First-principles data

When the initial uptake of tricarbonyl(trimethylenemethane)ruthenium after the inhibitor C6H6 (100 Pa; a full layer wherever it stays) on bare Ru(0001) vs. a-SiO2 (4.1 OH/nm²) (precursor supplied at 10 Pa) is calculated with transition-state theory on rev-vdW-DF2//r²SCAN+rVV10 (no better than guessing on published processes) (remark: this method missed its lab check on sticking probabilities; first steps on ideal surfaces, not a film's selectivity; one patch of a glass that a learned potential made; the reference surface relaxed to a lower form; the slab has a lower form; this approach missed its lab check on selectivity; uptake on Ru(0001) is rough), the log10 of the Ru(0001)/SiO2 uptake rate ratio at 150 °C is -7.3.